* NbMoAl4 [#22]: vdW-DF2 density of states within about 0.2 eV of the Fermi energy 0.828 states/eV per atom
* PdAg3 [#187]: DFT-PBEsol density of states within about 0.2 eV of the Fermi energy 0.360 states/eV per atom, mean carrier speed at the Fermi energy 8.739 10⁵ m/s, G_VRH 43.97 GPa, VRH Young's modulus 119.1 GPa, elastic tensor component C11 211.0 GPa, elastic tensor component C12 117.3 GPa
* NbAg [R-3m]: LDA (VWN) density of states within about 0.2 eV of the Fermi energy 0.860 states/eV per atom, mean carrier speed at the Fermi energy 5.562 10⁵ m/s
* Sr2HfNbO6 [#123]: DFT (r2SCAN) density of states within about 0.2 eV of the Fermi energy 0.227 states/eV per atom
* TiNbMo2 [#10]: revPBE density of states within about 0.2 eV of the Fermi energy 1.135 states/eV per atom, mean carrier speed at the Fermi energy 3.938 10⁵ m/s
* NbPtNi2Si4 [#6]: DFT-PBEsol density of states within about 0.2 eV of the Fermi energy 0.418 states/eV per atom
* PdNi3SiGe3 [Pm]: DFT (r2SCAN) density of states within about 0.2 eV of the Fermi energy 0.262 states/eV per atom
* MnFePd6 [P4/mmm], on the lattice of MnFeNi6: PW91 density of states within about 0.2 eV of the Fermi energy 0.670 states/eV per atom, electron spin polarization in an energy window around E_F -7.33 %, largest on-site spin moment 3.377 Bohr magnetons